SrPbZrTiO6 (space group Pmm2)
functional: GGA-PBE
hole mass (harmonic mean over directions): 0.586 m_e

MgCdZn₆O₈ (space group Cm)
functional: PBE+D3
hole mass (harmonic mean over directions): 0.491 m_e

K2Al2ZrO6 (space group R-3m)
functional: r²SCAN
remark: doubtful
hole mass (harmonic mean over directions): 1.771 m_e

LiZnPTe₃Se (space group P1)
functional: r²SCAN
remark: doubtful: the cells may differ in a second way, such as a distortion that only some of them made, so their differences needn't come from the stated change
hole mass (harmonic mean over directions): 0.338 m_e

AlNbAs₂Br₂ (space group Pm)
functional: MS2
hole mass (harmonic mean over directions): 0.716 m_e

InAlS₃ (space group Cm), nanosheet, 3 layers
functional: PBE+D3
hole mass (harmonic mean over directions): 0.540 m_e

orthorhombic GeS, nanosheet, 1 layer
functional: rev-vdW-DF2
hole mass (harmonic mean over directions): 0.331 m_e

KNaPd4O6 (space group R3m)
functional: GGA-PBE
remark: doubtful: the gap is so narrow that the bands may be inverted
hole mass (harmonic mean over directions): 1.102 m_e

In₃GaTeSe₃ (space group Cm)
functional: PBE+D3(BJ)
hole mass (harmonic mean over directions): 0.104 m_e
shear modulus (Hill average): 15.05 GPa
Young's modulus (Hill average): 37.99 GPa

MgCdCo₄O₈ (space group F-43m)
functional: TASK
hole mass (harmonic mean over directions): 3.669 m_e

BiSbScFeO6 (space group R3)
functional: LDA
hole mass (harmonic mean over directions): 4.606 m_e
largest spin moment on one atom: 4.051 μB
energy of mixing from Bi2ScFeO6 and Sb2ScFeO6 in the R3 structure: -6.533 meV/atom

ordered Sb₂Se₀.₅Te₂.₅ (space group Cm)
functional: GGA-PBE
remark: doubtful: the gap is so narrow that the bands may be inverted
hole mass (harmonic mean over directions): 0.249 m_e

InGa₃AlBP₆ (space group P1)
functional: r²SCAN
hole mass (harmonic mean over directions): 0.274 m_e
highest zone-centre vibration of the computed cell: 618.1 cm⁻¹
energy of mixing from InGa3Al2P6 and InGa3B2P6 in the C2 structure: 13.90 meV/atom

InGa3P2Sb2 (space group Fmm2)
functional: r²SCAN
remark: doubtful: the gap is so narrow that the bands may be inverted
hole mass (harmonic mean over directions): 0.083 m_e

MgCd₂Te₂S (space group Imm2)
functional: PBE+D3(BJ)
remark: doubtful
hole mass (harmonic mean over directions): 0.561 m_e

CsPbBr₂Cl (space group P4/mmm)
functional: LDA
hole mass (harmonic mean over directions): 0.180 m_e

α-PtO₂ (space group P-3m1), nanosheet, 2 layers
functional: r²SCAN+D3(BJ)
hole mass (harmonic mean over directions): 2.163 m_e

Al₃GaPAs₂Sb (space group Cm)
functional: rev-vdW-DF2
hole mass (harmonic mean over directions): 0.192 m_e

RbKSn₂O₃ (space group R-3m)
functional: SCAN
hole mass (harmonic mean over directions): 0.220 m_e

TaNb3N4O4 (space group Cm)
functional: GGA-PBEsol
remark: doubtful
hole mass (harmonic mean over directions): 1.222 m_e

CdMnBrCl₃, nanosheet
functional: GGA-PBEsol
remark: doubtful
hole mass (harmonic mean over directions): 1.329 m_e

PbBr₂ (space group P6₃mc), nanosheet, 3 layers
functional: r²SCAN+rVV10
remark: doubtful
hole mass (harmonic mean over directions): 3.416 m_e

Ti₄Co₃IrSb₄ (space group P-43m)
functional: r²SCAN
hole mass (harmonic mean over directions): 0.664 m_e
energy of mixing from TiCoSb and TiIrSb in the F-43m structure: 17.15 meV/atom

GaAsP₂ (space group Cm)
functional: PBE+D3(BJ)
hole mass (harmonic mean over directions): 0.268 m_e

CsKAgSbCl₆ (space group F-43m)
functional: r²SCAN
hole mass (harmonic mean over directions): 0.420 m_e

SnGeSi₂O₈ (space group P1)
functional: PBE+D3(BJ)
hole mass (harmonic mean over directions): 3.103 m_e

BaSeS (space group Cc)
functional: LDA
remark: doubtful
hole mass (harmonic mean over directions): 1.261 m_e

Bi₂ScAlO₆ (space group I4/m)
functional: GGA-PBEsol
hole mass (harmonic mean over directions): 0.949 m_e

ordered In₀.₈Ga₀.₂P (space group R3m)
functional: r²SCAN
hole mass (harmonic mean over directions): 0.163 m_e

Li₉Bi₂Sb (space group Immm)
functional: GGA-PBEsol
hole mass (harmonic mean over directions): 0.232 m_e
shear modulus (Hill average): 24.45 GPa
Young's modulus (Hill average): 58.17 GPa
highest zone-centre vibration of the computed cell: 389.6 cm⁻¹
energy of mixing from Li3Bi and Li3Sb in the Fm-3m structure: 1.154 meV/atom
Poisson's ratio (Hill average): 0.190

ZnSnO₂ (space group Cm)
functional: LDA
hole mass (harmonic mean over directions): 0.346 m_e

Cs₂H₄AsPO₈ (space group Pm)
functional: GGA-PBEsol
remark: doubtful
hole mass (harmonic mean over directions): 5.438 m_e